At the ωB97M-V//r2SCAN+rVV10 level, the reaction Hf(NO3)4 → Hf(NO3)3* + NO3* on hydroxylated ZrO2(-111) in the monoclinic phase, with 4.5 bridging OH/nm² (1.33 nm² supercell) (remark: r2SCAN+rVV10 missed its lab check on barriers; a higher saddle may lie on the way; includes a rearrangement of the surface; the adsorbed molecule has a nearly broken bond) shows an activation barrier (from the adsorbed state) of 0.87 eV.
At the r2SCAN ΔSCF on r2SCAN+rVV10 geometries level, an N atom (in N2; bonded to N) of reacted N2O (split into N2 (on Co) and O (on Co)) on bare Co(0001) (coverage 1.19 per nm²) (remark: not checked against measurements; other products may be lower) shows a core-level N 1s binding-energy shift (relative to N bonded to N and O in gaseous N2O, after adding the adsorbate-free surface's work function) of -8.68 eV, an initial-state part of the N 1s shift (relative to N bonded to N and O in gaseous N2O, after adding the adsorbate-free surface's work function) of -3.43 eV and a final-state (screening) part of the N 1s shift (relative to N bonded to N and O in gaseous N2O, after adding the adsorbate-free surface's work function) of -5.25 eV.
According to r2SCAN+rVV10, a Pca2_1 Hf0.5Zr0.5O2(001) ferroelectric capacitor with Si-terminated CoSi2(001) electrodes under short-circuit boundary conditions (6 cation planes thick, ordered alloy, fluorite-type CoSi2 strained to fit the film, abrupt single-domain model, polarization counted from cubic fluorite, at the interface that the polarization points toward) (remark: not checked against measurements; the electrode is strained by up to 5.1%) has an areal density of contacts from the film's Hf to the electrode's Si of 15.1 per nm², a shortest length of contacts from the film's Hf to the electrode's Si of 2.82 Å and a mean length of contacts from the film's Hf to the electrode's Si of 2.96 Å.
According to r²SCAN, interstitial O at the I2 stacking fault on (0001) in Ti (P63/mmc) (remark: not checked against measurements; the reference site may not be converged) has a segregation energy (on the lowest site in the fault, negative if bound) of -0.092 eV.
At the transition-state theory on rev-vdW-DF2//r2SCAN+rVV10 level, the reaction N-H* + HfCpCl3 → N-Hf(C5H5)Cl2* + HCl (HfCpCl3 = trichloro(cyclopentadienyl)hafnium) at a full inhibitor layer of acetylacetone (enol) (bound by Hacac + NH2* → C5H7O2* + NH3; 3.4 per nm²) on a-Si3N4 with an areal density of 4.3 per nm² for NH2 and 4.3 per nm² for NH (1.16 nm² slab cell, gas phase at 10 Pa) (remark: not checked against measurements; from a constrained structure, not a true saddle; its edge-sharing tetrahedra may be unusually reactive; one patch of a glass that a learned potential made; the slab has a lower form; with estimated vibrations) shows a log10 of the rate constant of the reaction from the adsorbed state in s⁻¹ (250 °C) of -45.6.
At the r²SCAN level, hexagonal LuAgPb (P-62m, hexagonal) (r2SCAN-optimized geometry) shows a product ρλ of resistivity and mean free path (constant mean free path, along a) of 126 ×10⁻¹⁶ Ω m², a product ρλ of resistivity and mean free path (constant mean free path, along c) of 53.7 ×10⁻¹⁶ Ω m² and a product ρλ of resistivity and mean free path (constant mean free path, from the conductivity's mean over directions) of 87.0 ×10⁻¹⁶ Ω m².
According to r²SCAN, an O atom (bonded to 1 Ga and 3 Zn; 3.30 Å from the defect) at interstitial H (charge -1; as a hydroxyl; nearest metals Zn at 2.5 Å, Ga at 2.6 Å, Zn at 2.6 Å, Zn at 2.6 Å and Zn at 2.6 Å) in amorphous GaZnO_x (Ga/Zn = 1/1) (remark: such values missed their lab check; a learned potential made the glass; it may ionize in a larger cell; metals trap two of the electrons, and in HSE06 such forms are almost never as stable as charge +1; includes a lasting rearrangement of the glass) has a quadrupole coupling C_Q of ¹⁷O of 3.06 MHz and a field-gradient asymmetry η of 0.89.
According to ωB97M-V//ωB97X-D3(BJ), the product complex of the gas-phase reaction Ti(N(CH3)2)4 + cyclo[NHSiH2NHSiH2] → Ti(cyclo[NSiH2NHSiH2])(N(CH3)2)3 + HN(CH3)2 (singlet; second reactant: a molecular model of a silazane ring of two Si; surface modeled: silicon nitride) (remark: not checked against measurements; a structure keeps a stray imaginary mode) has an enthalpy at 298 K relative to the separated reactants of -70.3 kJ/mol.